Compound, System, Theory, Remark, Result
amorphous SiO2 surface carrying 4.1 × 10¹⁴ OH/cm², "band of the Si-O stretch of OH bonded to Si (mixed with the bend of OH bonded to Si; motion of the slab's own bonds; the 2nd highest in wavenumber of 3 such; one mode per cell) at the reacting site after the step O-H* + SiMe3Cl → O-SiMe3* + HCl, 1.5 nm² cell", rev-vdW-DF2, "one small patch, and a learned potential made the glass; the product may have lower forms", mean length of the bonds involved in the stretch 1.607 angstrom
bare Ag(111) surface, "band of the antisymmetric Si-C stretch of CH3 bonded to Si (mixed with the rock of CH3 bonded to Si; one mode per cell) at the reacting site after the step SiMe3(NMe2) → SiMe3* + NMe2*, 1.2 nm² cell", r2SCAN+rVV10, the product may have lower forms, mean length of the bonds involved in the stretch 1.893 angstrom; longitudinal Cartesian force constant between the bonded atoms 12.6 eV/Å²; band composition (share of the assigned motion) 69 %
hydroxylated monoclinic HfO2(-111) slab carrying 2.3 bridging and 2.3 terminal OH groups per square nanometer, "band of the Hf-O stretch of OH bonded to two Hf (the lower in wavenumber of 2 such; one mode per cell) at the reacting site before the step O-HfCl3* + H2O → O-HfCl2(OH)* + HCl (earlier: HfCl4 binds at O-H and loses Cl as HCl), 1.3 nm² cell", rev-vdW-DF2, -, mean length of the bonds involved in the stretch 2.159 angstrom
amorphous InGaZnO4 surface carrying 6.9 × 10¹⁴ OH/cm², "band of the O-H stretch of hydrogen-bonded OH bonded to Ga and In (one mode per cell) at the reacting site after the step O-SiH2(NEt2)* + H2O → O-SiH2(OH)* + HNEt2 (earlier: SiH2(NEt2)2 binds at O-H and loses NEt2 as HNEt2), 1.2 nm² cell", GGA-PBEsol, "one small patch, and a learned potential made the glass; the product may have lower forms", mean length of the bonds involved in the stretch 1.013 angstrom
bare Al(111) surface, "band of the Mo-F stretch of F bonded to Al and Mo (the 2nd highest in wavenumber of 3 such; one mode per cell) at the reacting site after the step MoF6 → MoF5* + F*, 1.1 nm² cell", r2SCAN+rVV10, the product may have lower forms, mean length of the bonds involved in the stretch 2.109 angstrom; longitudinal Cartesian force constant between the bonded atoms 6.9 eV/Å²
bare Ir(111), "band of the C-H stretch of CH bonded to two C and Ir (the higher in wavenumber of 2 such; 4 modes per cell) at the reacting site before the step C5H5* + H* → CpH (earlier: CpH dissociates at a bond to H), 1.0 nm² cell", GGA-PBEsol, -, mean length of the bonds involved in the stretch 1.094 angstrom
amorphous Si3N4 with 4.3 NH2/nm² and 4.3 NH/nm², "band of the N-H stretch of NH bonded to two Si (one mode per cell) at the reacting site before the step N-H* + Hf(NMe2)4 → N-Hf(NMe2)3* + HNMe2, 1.2 nm² cell", GGA-PBEsol, "one small patch, and a learned potential made the glass", mean length of the bonds involved in the stretch 1.021 angstrom
bare hexagonal La2O3(0001), "band of the antisymmetric La-O stretch of O bonded to three La and Mo (mixed with the La-O stretch of O bonded to La and Mo; 2 modes per cell) at the reacting site after the step MoO2Cl2 → MoO2Cl* + Cl*, 1.2 nm² cell", r2SCAN+rVV10, the product may have lower forms, mean length of the bonds involved in the stretch 2.355 angstrom; longitudinal Cartesian force constant between the bonded atoms 3.5 eV/Å²